First-principles data

Q: What does DFT-PBEsol give for the band of the symmetric C-H stretch of CH3 bonded to Si (3 modes per cell) at the reacting site before the step O-SiMe3* + AlMe3 → O-AlMe2* + SiMe4 (earlier: SiMe3(NMe2) binds at O-H and loses NMe2 as HNMe2) on (101) surface of α-cristobalite SiO2 with 4.9 Q³ silanols/nm² (A_cell = 1.6 nm²) (remark: not checked against measurements)?
A: The I_IR per cell (E ⊥ surface) is 1.6 km/mol.